DFT results

PBEsol on rescaled r²SCAN geometries gives an unsupported (111) film with a thickness of 3.08 nm, made of rhodium metal in Fm-3m, No. 225 (14-monolayer film, J ∥ [1-21], 300 K) (remark: not checked against measurements; functionals differ widely on its moments) a G_ball/W (ΔE_F = -0.2 eV) of 74.9 G₀/nm, a G_ball/W (ΔE_F = -0.1 eV) of 72.6 G₀/nm, a G_ball/W (ΔE_F = +0.1 eV) of 72.4 G₀/nm and a G_ball/W (ΔE_F = +0.2 eV) of 73.4 G₀/nm.
PBEsol on rescaled r²SCAN geometries gives an unsupported (001) film with a thickness of 1.95 nm, made of molybdenum disilicide in I4/mmm, No. 139 (slab of 15 atomic planes cleaved to leave Si 1.29 Å above the underlying Mo plane on each face, conduction along [010] at 300 K) (remark: not checked against measurements) a ballistic conductance divided by width (G_b/W) of 5.41 G₀/nm, a Sharvin conductance per unit cross section G_Sh/A of 0.215 ×10¹⁵ S/m², a conductance per unit cross section relative to bulk in the ballistic limit of 1.82 and a conductivity relative to bulk at the same constant relaxation time of 1.58.
PBEsol on rescaled r²SCAN geometries gives a free-standing 0.76 nm thick (10-10) film of TaN in P-6m2 (6 atomic layers, unlike faces with the top one Ta-terminated, 300 K, current along [0001]) (remark: not checked against measurements) a ballistic conductance divided by width (G_b/W) of 4.22 G₀/nm, a Sharvin conductance per unit cross section G_Sh/A of 0.431 ×10¹⁵ S/m², a conductance per unit cross section relative to bulk in the ballistic limit of 13.5 and a conductivity relative to bulk at the same constant relaxation time of 14.3.
PBEsol on rescaled r²SCAN geometries gives a free-standing 1.07 nm thick (111) film of NiAl in Pm-3m (13 atomic layers, both faces Al-terminated, with 7.1 N atoms/nm² adsorbed in an ordered layer on the top face, 300 K, current along [10-1]) (remark: not checked against measurements) a G_ball/W (ΔE_F = -0.2 eV) of 7.91 G₀/nm, a G_ball/W (ΔE_F = -0.1 eV) of 7.73 G₀/nm, a G_ball/W (ΔE_F = +0.1 eV) of 7.27 G₀/nm and a G_ball/W (ΔE_F = +0.2 eV) of 7.05 G₀/nm.
PBEsol on rescaled r²SCAN geometries predicts that an unsupported (10-10) film with a thickness of 1.12 nm, made of molybdenum phosphide in P-6m2, No. 187 (thickness: 8 atomic layers, non-equivalent faces, top termination: P, top-side adsorbate: H (ordered, 9.7 atoms/nm²), T = 300 K, J ∥ [1-210]) (remark: not checked against measurements) has a ballistic conductance divided by width (G_b/W) of 7.49 G₀/nm, a Sharvin conductance per unit cross section G_Sh/A of 0.521 ×10¹⁵ S/m², a conductance per unit cross section relative to bulk in the ballistic limit of 0.830, a conductivity relative to bulk at the same constant relaxation time of 0.578 and a ballistic conductance normalized to the clean-film value in the same crystallographic direction of 0.922.
DFT-r2SCAN predicts that an unsupported (001) film with a thickness of 1.18 nm, made of niobium arsenide in I4_1md, No. 109 (8 atomic layers thick, inequivalent surfaces, Nb-terminated top covered by an ordered nitrogen overlayer at 8.3 atoms nm⁻², T = 300 K, current ∥ the more conductive in-plane ⟨100⟩ axis) (remark: not checked against measurements) has a G_ball/W (ΔE_F = -0.2 eV) of 7.31 G₀/nm, a G_ball/W (ΔE_F = -0.1 eV) of 7.58 G₀/nm, a G_ball/W (ΔE_F = +0.1 eV) of 4.88 G₀/nm and a G_ball/W (ΔE_F = +0.2 eV) of 4.61 G₀/nm.
PBEsol on rescaled r²SCAN geometries gives an unsupported (110) film with a thickness of 0.67 nm, made of tungsten in Im-3m, No. 229 (3 atomic planes, ordered array of 7 Cl adatoms per nm² on the upper surface, at 300 K, current flow in the [1-1-1] direction) (remark: not checked against measurements; the adsorbed atoms are so close that they probably repel and overlap) a G_ball/W (ΔE_F = -0.2 eV) of 9.26 G₀/nm, a G_ball/W (ΔE_F = -0.1 eV) of 8.98 G₀/nm, a G_ball/W (ΔE_F = +0.1 eV) of 9.44 G₀/nm and a G_ball/W (ΔE_F = +0.2 eV) of 8.93 G₀/nm.
PBEsol on rescaled r²SCAN geometries gives a free-standing 2.83 nm thick (110) film of CuAl2 in I4/mcm (27 atomic layers, both faces Al-terminated and cut 0.77 Å above the next Cu layer, 300 K, current along [001]) (remark: not checked against measurements) a ballistic conductance divided by width (G_b/W) of 37.4 G₀/nm, a Sharvin conductance per unit cross section G_Sh/A of 1.02 ×10¹⁵ S/m², a conductance per unit cross section relative to bulk in the ballistic limit of 0.894 and a conductivity relative to bulk at the same constant relaxation time of 0.796.